First-principles data

Formula & Space group & System & Theory & Result \\
\hline
LiCNS & P63mc & - & DFT (PBEsol) & lowest ω_opt(Γ) (< 0 if imaginary) 22.98 cm^-1; relative permittivity εr (electronic contribution, averaged over directions) 2.591; n∞ (orientational average) 1.610; optical anisotropy Δn (ne − no) 0.345 \\
ordered WS1.5Se0.5 & P3m1 & ε_biax = +1% in the (0001) plane & PBE+D3(BJ) & lowest ω_opt(Γ) (< 0 if imaginary) 27.85 cm^-1 \\